When the gas-phase reaction Ti(NMe2)3(O2CH) → TiH(NMe2)3 + CO2 is calculated with transition-state theory on CCSD(T)//PBE0-D3(BJ) (remark: not checked against measurements), the log10 k_uni (s⁻¹) in the high-pressure limit at 200 °C is -6.9, the log10 k_uni (s⁻¹) in the high-pressure limit at 300 °C is -3.4 and the log10 k_uni (s⁻¹) in the high-pressure limit at 400 °C is -0.8. We ran DFT-r2SCAN on In_Hf in hafnon (hafnium(IV) silicate) (remark: this charge state isn't settled) and found that its Q_Bader(In), q = -3 is 2.10 e.